Simulation summary

[r2SCAN meta-GGA] Ti5NbAl6 (space group Immm): electron occupation of the 3d subshell per titanium atom = 3.0, Ti 3d-band center vs. EF (occupied states) = -1.41 eV, electron occupation of the 4d subshell per niobium atom = 4.5, Nb 4d-band center vs. EF (occupied states) = -2.01 eV, electron occupation of the 3p subshell per aluminum atom = 2.4, Al 3p-band center vs. EF (occupied states) = -3.05 eV
[r²SCAN+rVV10] Rb2MnSe2 (space group Ibam): electron occupation of the 4p subshell per rubidium atom = 6.0, DOS-weighted average of E − E_VBM over occupied Rb 4p states = -10.97 eV, electron occupation of the 3d subshell per manganese atom = 5.4, DOS-weighted average of E − E_VBM over occupied Mn 3d states = -2.24 eV, electron occupation of the 4p subshell per selenium atom = 5.2, DOS-weighted average of E − E_VBM over occupied Se 4p states = -1.66 eV
[r²SCAN+rVV10] CsLaMgBr6 (space group P-31c): electron occupation of the 5p subshell per cesium atom = 6.0, DOS-weighted average of E − E_VBM over occupied Cs 5p states = -6.15 eV, electron occupation of the 5d subshell per lanthanum atom = 1.6, electron occupation of the 4f subshell per lanthanum atom = 0.2, DOS-weighted average of E − E_VBM over occupied La 4f states = -0.44 eV, electron occupation of the 4p subshell per bromine atom = 5.6
[r2SCAN meta-GGA] Pd2AgAu3In3 (space group P-62m): electron occupation of the 4d subshell per palladium atom = 9.4, Pd 4d-band center vs. EF (occupied states) = -2.90 eV, electron occupation of the 4d subshell per silver atom = 9.8, Ag 4d-band center vs. EF (occupied states) = -5.07 eV, electron occupation of the 5d subshell per gold atom = 9.7, Au 5d-band center vs. EF (occupied states) = -4.70 eV
[r²SCAN+U] RbMnP3O9 (space group Pnma): electron occupation of the 4p subshell per rubidium atom = 6.0, DOS-weighted average of E − E_VBM over occupied Rb 4p states = -9.49 eV, electron occupation of the 3d subshell per manganese atom = 5.1, DOS-weighted average of E − E_VBM over occupied Mn 3d states = -1.49 eV, electron occupation of the 3p subshell per phosphorus atom = 1.1, DOS-weighted average of E − E_VBM over occupied P 3p states = -6.91 eV
[r2SCAN meta-GGA] Sc3Cu4 (space group I4/mmm): electron occupation of the 3d subshell per scandium atom = 2.0, Sc 3d-band center vs. EF (occupied states) = -1.63 eV, electron occupation of the 3d subshell per copper atom = 9.7, Cu 3d-band center vs. EF (occupied states) = -3.22 eV
[r²SCAN+rVV10] C10H14B2Cl4N2O4Pt (space group P-1): electron occupation of the 2p subshell per boron atom = 1.3, DOS-weighted average of E − E_VBM over occupied B 2p states = -5.39 eV, electron occupation of the 2p subshell per carbon atom = 2.8, DOS-weighted average of E − E_VBM over occupied C 2p states = -5.46 eV, electron occupation of the 2p subshell per oxygen atom = 4.9, DOS-weighted average of E − E_VBM over occupied O 2p states = -4.64 eV
[r²SCAN+U] SrAg3Ni4O12 (space group Im-3): electron occupation of the 4d subshell per silver atom = 9.0, Ag 4d-band center vs. EF (occupied states) = -4.02 eV, electron occupation of the 3d subshell per nickel atom = 8.0, Ni 3d-band center vs. EF (occupied states) = -3.65 eV, electron occupation of the 2p subshell per oxygen atom = 5.0, O 2p-band center vs. EF (occupied states) = -3.01 eV